First-principles data

Compound  Space group  Theory  Remark  Density of states within about 0.4 eV of the Fermi energy [states/eV per atom]
NbS2  P6_3/mmc, hexagonal  GFN1-xTB (tight binding)  doubtful: it relaxed to a cell whose proportions differ from the given one's by over 8%  0.917